Simulation summary

According to r2SCAN meta-GGA, K4CoNi3F12 (space group Im-3m) has a magnetic moment of 0.05 μB per atom. According to r2SCAN meta-GGA, RuTaO4 (space group Cmmm) has a magnetic moment of 0.16 μB per atom. According to LDA+U, Ru3O4 (space group Fd-3m) has a magnetic moment of 0.09 μB per atom. According to PBE+U, KAlV3O8 (space group Cm) has a magnetic moment of 0.23 μB per atom. At the DFT (PBEsol) level, MnFe2Pd3 (space group P4/mmm) (applied [001]–[100] shear of +4.5%) shows a magnetic moment of 1.84 μB per atom. According to DFT (PBE), AgCuCr2Se4 (space group Cm) (under biaxial strain of +2% in the (001) plane) has a magnetic moment of 0.75 μB per atom. According to DFT (PBE), FeCo3B4 (space group Pm) ([001] axis strained by +1.5%, remaining dimensions unchanged) has a magnetic moment of 0.13 μB per atom. At the revTPSS level, CrVO3 (space group R32) (under biaxial strain of +2% in the (0001) plane) shows a magnetic moment of 0.00 μB per atom. At the DFT (PBEsol) level, bcc Fe (space group Im-3m) shows a magnetic moment of 2.09 μB per atom. When it is measured, the saturation moment per atom is 2.218 μB. According to vdW-DF-cx, FePt (space group Pm-3m) (remark: not the ground state) has a magnetic moment of 1.70 μB per atom. In experiments on FePt (L1_0, P4/mmm), the saturation moment per atom is 1.7 μB (approximate value, magnetometry). At the LDA+U level, MnCl2 (space group C2/m) (applied [010]–[100] shear of +3%) shows a magnetic moment of 0.00 μB per atom. According to r2SCAN meta-GGA, Nd2CoO4 (space group Fmmm) (remark: not the ground state) has a magnetic moment of 0.00 μB per atom.